Calculated properties

compound, space group, case, theory, result
Sb4Se3, "R-3m, no. 166", -, r²SCAN+D4, calculated band gap 0.0 eV
RhLiTe2, "R-3m, no. 166", -, r2SCAN, shear modulus 22 GPa; Young's modulus 56 GPa
NiCo5GeSi, "Pmmn, no. 59", -, r2SCAN, volume 11 Å³ per atom
MoCr3O6(01-15) surface, "R3, no. 146", -, r²SCAN+U, surface energy 2.1 J/m²
HfZr2C3, C2/m, dilute Cu solute, r2SCAN, heat of solution of Cu 1.92 eV; heat of solution of Cu at saturation 1.95 eV; change of volume by one atom of Cu 10.1 Å³; excess of the heat at saturation over that from the element 0.03 eV
Tl2Hf3C2, "R-3m, no. 166", -, r2SCAN, calculated band gap 0.0 eV
FeUAs(210) surface, "Pnma, no. 62", -, RPBE, adsorption energy of N by RPBE -0.99 eV
Ir3Cr, "I4/mmm, no. 139", -, r2SCAN, volume 14 Å³ per atom
W2Os, P42/mnm, -, r2SCAN, density 19.98 g/cm³; energy above competing phases 38 meV/atom; states at Fermi level 0.64 per eV per atom
Sn3Ge, I-42d, (001) surface, RPBE, adsorption energy of H by RPBE -0.05 eV; adsorption energy of N by RPBE 1.20 eV; adsorption energy of H less that of N by RPBE -1.26 eV
LiSi2N3, "Cc, no. 9", -, r2SCAN, shear modulus 131 GPa; Young's modulus 316 GPa
TiZr4C5, "R-3m, no. 166", -, PBEsol, calculated band gap 0.0 eV
ZnSe2O5, Pbcn, (110) surface, r²SCAN+rVV10, surface energy 0.6 J/m²
Fe5ZnB2, I4/mcm, (114) surface, r2SCAN, surface energy 2.2 J/m²
VLaO3, "Pnma, no. 62", v_O^{0}, r²SCAN+U, change of the net moment by a vacancy 0.00 μB
SnMoAs22Te12Se24, P1, -, r²SCAN+rVV10, shear modulus 18 GPa; Young's modulus 45 GPa